Computed values

1. Ga2AlP3 (No. 8), +2% equibiaxial strain in (010), other strain components zero: PBEsol+D3(BJ) electron effective mass 0.28 mₑ
2. Bi2S2Se (No. 166): r²SCAN+D3(BJ) electron effective mass 0.20 mₑ
3. Cd2Mg4S5Se (No. 156), sheared by +4.5% between the [11-20] and [0001] axes: r²SCAN electron effective mass 0.27 mₑ
4. BiSbSe2Te (P3m1): r²SCAN+rVV10 electron effective mass 0.19 mₑ
5. LiTaPtZn (No. 216): GGA-PBEsol electron effective mass 0.33 mₑ
6. C32H34N2O2S2 (No. 2): rVV10 (remark: doubtful: the cell isn't fully relaxed) electron effective mass 2.84 mₑ
7. AlInCr2O8 (No. 164): MS-PBEl (remark: doubtful) electron effective mass 2.29 mₑ
8. CdLa2MnO6 (No. 148): GGA-PBEsol electron effective mass 1.81 mₑ
9. MgLa2PbO6 (No. 148): mBJ electron effective mass 1.10 mₑ
10. CsK2TlCl4 (No. 10), under biaxial strain of +1% in the (010) plane: DFT-LDA electron effective mass 0.63 mₑ
11. SrHOF (No. 186), sheared by +1.5% between the [1-100] and [11-20] axes: HSE electron effective mass 0.50 mₑ
12. Cd2InSbO6 (No. 146), under uniaxial strain of +2.25% in the [0001] direction, other dimensions fixed: GGA-PBEsol electron effective mass 0.14 mₑ
13. Ga2HfO5 (No. 63): vdW-DF3-opt2 electron effective mass 0.35 mₑ
14. C10H10Cl2ZnN6O2 (No. 2): DFT-LDA electron effective mass 4.77 mₑ
15. C2As2F12N2Te4 (No. 14), under 0.5 GPa: rVV10 electron effective mass 1.65 mₑ
16. WSSe (No. 6): r²SCAN+D3(BJ) electron effective mass 0.49 mₑ